DFT results

## low-density amorphous InGaZnO₄ (5.53 g/cm³), Ga atom (with a share of the trapped electrons; neighbours O at 1.86, 1.87 and 1.88 Å; nearest metal Ga at 2.40 Å; 2.53 Å from the defect) at an O vacancy holding one H (charge -1; as H on metal; the missing O was bonded to 1 In and 2 Ga; nearest metals Ga at 1.6 Å, In at 2.1 Å, Ga at 2.5 Å, Zn at 3.4 Å and In at 3.5 Å)
LAK ΔSCF on r2SCAN geometries results
remark: not checked against measurements; a learned potential made the glass; metals trap two of the electrons, and in HSE06 such forms are almost never as stable as charge +1; includes a lasting rearrangement of the glass; without the cell's charged background, about 0.2 eV higher per unit of positive charge
ΔBE(Ga 2p) relative to the Ga mean in the defect-free film: -0.69 eV